Computed values

1. TiWCr₂N₂ in P4mm, no. 99: vdW-DF-cx D(E) averaged from about 0.4 eV below to about 0.4 eV above EF 0.420 states/eV per atom
2. Ga₄Al₂N₅P in R3, no. 146, neutral N vacancy (site 1 of 3), 24-atom host supercell: vdW-DF2 net spin magnetisation per cell 0.998 μB, max. atomic spin moment ms 0.070 μB
3. Ni7GaAs2 in I4/mmm, (100) surface, 7.2 Å film: HSE06 (remark: doubtful: the cells may differ in a second way, such as a distortion that only some of them made, so their differences needn't come from the stated change) D(E) averaged from about 0.2 eV below to about 0.2 eV above EF 0.429 states/eV per atom
4. IrSn₄, (100) surface slab, ca. 13 Å thick, outermost tin exchanged for germanium: HSE06 computed E_gap 0.00 eV
5. Hf3Ti3Ge2Si in P31m, neutral Hf-on-Ti antisite, 27-atom cell: HSE06 D(E) averaged from about 0.4 eV below to about 0.4 eV above EF 0.404 states/eV per atom
6. W₃Ag in Immm, no. 71: EAM (force field) (remark: doubtful: it relaxed to a cell whose proportions differ from the given one's by over 8%; without LO-TO splitting) highest-frequency Γ mode without LO–TO splitting 227 1/cm
7. RbKAu2 in Amm2, (010) surface, 14.1 Å film: LDA (remark: doubtful: it includes the strain energy of another functional's geometry) surface energy γ 0.36 J m⁻²
8. UNi4Al in F-43m, neutral Ni-on-Al antisite, 24-atom cell, from the pure elements: r²SCAN+rVV10 E_f 0.10 eV
9. Sr₂CuAsO in P2₁/m, no. 11: HSE06 mass per unit volume 5.136 g cm⁻³, average nearest-neighbor distance ⟨dNN⟩ 2.300 angstrom, cell length a 6.672 angstrom, unit-cell parameter b 4.058 angstrom, c 8.275 angstrom, lattice angle β of the conventional cell 107.9 degrees
10. ordered Ba₀.₅Sr₀.₅Cd₂ in F4̄3m, no. 216: HSE06 (remark: doubtful: it includes the strain energy of another functional's geometry) E_f -0.29 eV per atom
11. MgTe in Imm2, no. 44, As replacing Te, +0.5% (110) epitaxial strain, dopant fraction 1/16: HSE06 computed widest gap in the density of states around EF 2.454 eV, max. atomic spin moment ms 0.257 μB [experimental value: undoped MgTe (phase not stated): band gap = 3.49 eV]
12. Hf2Se3 in P21/m, (010) surface, 7.3 Å film: r²SCAN+D3(BJ) D(E) averaged from about 0.2 eV below to about 0.2 eV above EF 0.336 states/eV per atom